DFT results

We ran r2SCAN + spin-orbit coupling on CoFe₂ (space group Cmcm) and found that its orbital moments (spins along a, Co) is 0.062 μB and its orbital moments (spins along b, Co) is 0.061 μB.

When PuLi₂K₂S₄ (space group C2/m) is calculated with r2SCAN shifted to the HSE06 gap, the refractive index at long wavelengths is 2.16, the electronic permittivity is 4.66, the refractive index at 589 nm is 2.44, the birefringence at long wavelengths is 0.176, the birefringence at 589 nm is 0.517 and the onset of direct absorption at 1 per μm is 2.10 eV.